Computed values

Within PBEsol, a scandium substitutional on titanium (ScTi) (site 2 of 2) in tetragonal Ti<sub>2</sub>Ir<sub>2</sub>Co<sub>2</sub>ZnGa (P-4m2) (1 of 8 replaced) is found to have an a of 4.213 angstrom, a c-axis length of 5.928 angstrom, an average distance from the dopant site to its 8 nearest neighbors of 2.626 angstrom and a ΔV/V (per-atom volumes) of 0.654 %.
Within PBEsol, Zn substituting for Ca in Ca2Ta2O7 (Fd-3m) (1 in 8) is found to have an a of 10.39 angstrom, an average distance from the dopant site to its 2 nearest neighbors of 1.879 angstrom and a ΔV/V (per-atom volumes) of -0.667 %.
Within r2SCAN, tetragonal Ti<sub>4</sub>PdS<sub>8</sub> (I-4m2) is found to have an a of 7.085 angstrom, a c-axis length of 10.01 angstrom, a ρ<sub>calc</sub> of 3.665 g/cc, a mean distance to the closest neighbouring atom of 2.385 angstrom and a minimum nearest-neighbour distance of 2.312 angstrom.
A hafnium substitutional on zirconium (HfZr) in monoclinic MgLa<sub>2</sub>ZrO<sub>6</sub> (P2<sub>1</sub>/c) (1 of 4 replaced) was studied in r2SCAN, where its a equals 5.669 angstrom, its b equals 5.778 angstrom, its c-axis length equals 9.851 angstrom, its average distance from the dopant site to its 6 nearest neighbors equals 2.080 angstrom and its ΔV/V (per-atom volumes) equals -0.214 %.
An indium substitutional on hafnium (InHf) in CdI2-type HfSe<sub>2</sub> (25% In doping) was studied in r2SCAN+D3(BJ), where its a equals 3.786 angstrom, its c-axis length equals 6.106 angstrom, its average distance from the dopant site to its 6 nearest neighbors equals 2.741 angstrom and its ΔV/V (per-atom volumes) equals 0.072 %.
Within r2SCAN, cubic V<sub>2</sub>CrMn (Fm-3m) is found to have an a of 5.749 angstrom.
An aluminum substitutional on tin (AlSn) (site 2 of 2) in trigonal Zr<sub>2</sub>Sn<sub>3</sub>S<sub>10</sub> (P-3m1) (1 of 9 replaced) was studied in r2SCAN+D3(BJ), where its a equals 3.660 angstrom, its c-axis length equals 28.88 angstrom, its average distance from the dopant site to its 6 nearest neighbors equals 2.447 angstrom and its ΔV/V (per-atom volumes) equals -2.398 %.
Within r2SCAN, a selenium substitutional on nitrogen (SeN) (site 2 of 2) in β-Ta<sub>2</sub>N (1 of 9 replaced) is found to have an a of 5.376 angstrom, a c-axis length of 5.005 angstrom, an average distance from the dopant site to its 6 nearest neighbors of 2.448 angstrom and a ΔV/V (per-atom volumes) of 4.806 %.
Within r2SCAN, trigonal Cd<sub>9</sub>Al<sub>2</sub>Zn<sub>13</sub>O<sub>24</sub> (P31m) (middle dopant pair) is found to have an a of 5.750 angstrom, a c-axis length of 22.26 angstrom and a shortest Al···Al pair distance d<sub>min</sub> of 5.056 angstrom.
Within r2SCAN, a germanium substitutional on nickel (GeNi) in Cu3Au-type MnNi<sub>3</sub> (1 of 24 replaced) is found to have an a of 3.559 angstrom, an average distance from the dopant site to its 12 nearest neighbors of 2.542 angstrom and a ΔV/V (per-atom volumes) of 0.956 %.
Ir substituting for Co in hexagonal MnCoGe (P63/mmc) (1 in 12) was studied in r2SCAN, where its a equals 4.088 angstrom, its c-axis length equals 5.359 angstrom, its average distance from the dopant site to its 11 nearest neighbors equals 2.657 angstrom and its ΔV/V (per-atom volumes) equals 1.603 %.
Within r2SCAN, tetragonal CdHgZn<sub>2</sub>Te<sub>4</sub> (P-4m2) is found to have an a of 4.467 angstrom and a c-axis length of 12.75 angstrom.